Simulation summary

* AgCu<sub>2</sub>In<sub>5</sub> (Cm, no. 8), biaxially strained by -0.8% in the (001) plane: PET-OMAD-S (machine-learned potential) energy difference ΔE with respect to the unstrained lattice 0.569 meV/atom, half-trace of the in-plane stress tensor (compression negative) -0.581 GPa
* SrCa<sub>7</sub>Ni<sub>4</sub> (P1, no. 1), (100) plane strained biaxially by +4.5%, remaining dimensions unchanged: MACE-MPA-0 (machine-learned potential) energy difference ΔE with respect to the unstrained lattice 18.48 meV/atom, half-trace of the in-plane stress tensor (compression negative) 1.936 GPa
* Ta<sub>3</sub>Ni<sub>4</sub> (I4/mmm, no. 139), biaxially strained by -1.6% in the (110) plane: EAM (force field) (remark: doubtful: it relaxed to a cell whose proportions differ from the given one's by over 8%) energy difference ΔE with respect to the unstrained lattice 6.432 meV/atom, half-trace of the in-plane stress tensor (compression negative) -4.929 GPa
* GaAlBi2 (Pmm2), +3% biaxial strain in the (001) plane, other dimensions held: GGA-PBEsol (remark: doubtful) energy difference ΔE with respect to the unstrained lattice 15.60 meV/atom
* Ti<sub>2</sub>VTe<sub>4</sub> (P-1, no. 2), biaxially strained by +0.8% in the (001) plane: r²SCAN (remark: doubtful) energy difference ΔE with respect to the unstrained lattice 0.910 meV/atom, half-trace of the in-plane stress tensor (compression negative) 0.727 GPa
* Al<sub>3</sub>GaBP<sub>5</sub> (Cm, no. 8), [001] axis strained uniaxially by +1%: GFN1-xTB (tight binding) energy difference ΔE with respect to the unstrained lattice 0.508 meV/atom, σ (uniaxial, tension positive) 0.842 GPa
* La<sub>2</sub>Sb (I4/mmm, no. 139), (001) plane strained biaxially by +3.6%, remaining dimensions unchanged: PET-OMat-S (machine-learned potential) energy difference ΔE with respect to the unstrained lattice 24.73 meV/atom, half-trace of the in-plane stress tensor (compression negative) 3.085 GPa
* CuGePS (R3m, no. 160), shear strain of +4.5% between the [0001] and [1-100] directions: PET-OMAD-S (machine-learned potential) energy difference ΔE with respect to the unstrained lattice 3.909 meV/atom, shear stress component 1.481 GPa
* IrRhSi2 (P21/m), -0.5% biaxial strain in the (010) plane: OFR2 energy difference ΔE with respect to the unstrained lattice 0.563 meV/atom, half-trace of the in-plane stress tensor (compression negative) -1.478 GPa
* AlB2-type TiB<sub>2</sub> (P6/mmm, no. 191), [11-20] axis strained uniaxially by +1.2%: PET-OMat-S (machine-learned potential) energy difference ΔE with respect to the unstrained lattice 2.192 meV/atom, σ (uniaxial, tension positive) 6.906 GPa
* rock-salt CaO (Fm-3m), +2.4% uniaxial strain along [110]: rigid-ion Morse (force field) energy difference ΔE with respect to the unstrained lattice 3.332 meV/atom, σ (uniaxial, tension positive) 3.276 GPa
* BaZrO<sub>3</sub> (I4/mcm, no. 140), shear strain of +2.25% between the [100] and [001] directions: PET-OMat-S (machine-learned potential) (remark: doubtful) energy difference ΔE with respect to the unstrained lattice 2.025 meV/atom, shear stress component 1.885 GPa
* FeCo<sub>2</sub>Ge (P4/mmm, no. 123), (001) plane strained biaxially by +1.6%, remaining dimensions unchanged: MACE-MPA-0 (machine-learned potential) energy difference ΔE with respect to the unstrained lattice 7.396 meV/atom, half-trace of the in-plane stress tensor (compression negative) 6.052 GPa
* Sc<sub>2</sub>ZrPd (P4/mmm, no. 123), biaxially strained by -1% in the (001) plane: PET-OMAD-S (machine-learned potential) energy difference ΔE with respect to the unstrained lattice 0.641 meV/atom, half-trace of the in-plane stress tensor (compression negative) -0.572 GPa
* wurtzite ZnTe (P63mc), +2% uniaxial strain along [11-20]: Stillinger-Weber (force field) energy difference ΔE with respect to the unstrained lattice 2.063 meV/atom, σ (uniaxial, tension positive) 1.222 GPa
* Cu2Sb-type MnAlGe (P4/nmm, no. 129), [100] axis strained uniaxially by +0.5%: r²SCAN (remark: doubtful) energy difference ΔE with respect to the unstrained lattice 0.131 meV/atom, σ (uniaxial, tension positive) 0.614 GPa
* MnFePtNi<sub>5</sub> (Amm2, no. 38), [100] axis strained uniaxially by +2%: PET-OMat-S (machine-learned potential) energy difference ΔE with respect to the unstrained lattice 2.241 meV/atom, σ (uniaxial, tension positive) 3.080 GPa
* HoSCl (Pmmn, no. 59), [001] axis strained uniaxially by +0.75%: SevenNet-0+D3(BJ) (machine-learned potential) energy difference ΔE with respect to the unstrained lattice 0.109 meV/atom, σ (uniaxial, tension positive) 0.174 GPa
* Fe<sub>5</sub>Si<sub>7</sub> (I4mm, no. 107), biaxially strained by -2% in the (001) plane: r²SCAN (remark: doubtful) energy difference ΔE with respect to the unstrained lattice 12.75 meV/atom, half-trace of the in-plane stress tensor (compression negative) -8.303 GPa
* MgCd2Zn3Te6 (Cm), -2.25% biaxial strain in the (010) plane: PET-OMat-S (machine-learned potential) energy difference ΔE with respect to the unstrained lattice 7.163 meV/atom, half-trace of the in-plane stress tensor (compression negative) -1.589 GPa
* Sr2CaBi2 (Cmc21), +3% biaxial strain in the (001) plane: r²SCAN (remark: doubtful: it relaxed to a cell whose proportions differ from the given one's by over 8%) energy difference ΔE with respect to the unstrained lattice 7.529 meV/atom, half-trace of the in-plane stress tensor (compression negative) 0.923 GPa
* Ni<sub>2</sub>AgCu<sub>5</sub> (C2/m, no. 12), [001] axis strained uniaxially by +1%: PET-OMat-S (machine-learned potential) energy difference ΔE with respect to the unstrained lattice 0.536 meV/atom, σ (uniaxial, tension positive) 1.432 GPa
* GaAlPAs (Pmm2, no. 25), biaxially strained by -3% in the (001) plane: GGA-PBEsol energy difference ΔE with respect to the unstrained lattice 15.99 meV/atom, half-trace of the in-plane stress tensor (compression negative) -4.049 GPa
* Ge<sub>4</sub>STe<sub>3</sub> (R3m, no. 160), (0001) plane strained biaxially by +1%, remaining dimensions unchanged: GGA-PBEsol energy difference ΔE with respect to the unstrained lattice 1.369 meV/atom, half-trace of the in-plane stress tensor (compression negative) 1.040 GPa
* Cd<sub>6</sub>ZnS<sub>2</sub>Se<sub>5</sub> (R3m, no. 160), (0001) plane strained biaxially by -3.6%, remaining dimensions unchanged: PET-OMat-S (machine-learned potential) energy difference ΔE with respect to the unstrained lattice 26.85 meV/atom, half-trace of the in-plane stress tensor (compression negative) -4.606 GPa
* Cd<sub>6</sub>S<sub>2</sub>SeTe<sub>3</sub> (P3m1, no. 156), biaxially strained by -2.4% in the (10-10) plane: r²SCAN energy difference ΔE with respect to the unstrained lattice 8.237 meV/atom, half-trace of the in-plane stress tensor (compression negative) -1.664 GPa
* FeNi<sub>2</sub>Au (R-3m, no. 166), (0001) plane strained biaxially by +1.5%, remaining dimensions unchanged: EAM (force field) energy difference ΔE with respect to the unstrained lattice 5.095 meV/atom, half-trace of the in-plane stress tensor (compression negative) 4.058 GPa
* MgSc2N (P63/mmc), -3% biaxial strain in the (0001) plane: r²SCAN (remark: doubtful) energy difference ΔE with respect to the unstrained lattice 24.86 meV/atom
* Fe<sub>5</sub>Al<sub>3</sub> (Im-3m, no. 229), biaxially strained by +1% in the (001) plane: PET-OMat-S (machine-learned potential) energy difference ΔE with respect to the unstrained lattice 1.212 meV/atom, half-trace of the in-plane stress tensor (compression negative) 1.617 GPa
* V<sub>3</sub>Pd<sub>2</sub>Pt (P4/mmm, no. 123), [110] axis strained uniaxially by +1.6%: mBEEF (remark: doubtful: the reference from which the result counts may be unsound) energy difference ΔE with respect to the unstrained lattice -1.313 meV/atom, σ (uniaxial, tension positive) 2.319 GPa
* Sr<sub>2</sub>SnO<sub>4</sub> (P4<sub>2</sub>/ncm, no. 138), biaxially strained by +2.4% in the (001) plane: PET-OMAD-S (machine-learned potential) energy difference ΔE with respect to the unstrained lattice 8.234 meV/atom, half-trace of the in-plane stress tensor (compression negative) 3.590 GPa
* FeCo<sub>9</sub>Pt<sub>2</sub> (P3m1, no. 156), biaxially strained by +2% in the (11-20) plane: MACE-MPA-0 (machine-learned potential) energy difference ΔE with respect to the unstrained lattice 10.58 meV/atom, half-trace of the in-plane stress tensor (compression negative) 6.874 GPa